First-principles data

Task: estimate the DFT-r2SCAN result for a (1 0 1)-oriented surface of cuprostibite (dicopper antimonide) (Cu termination above Cu and Sb).
Answer: work function 4.32 eV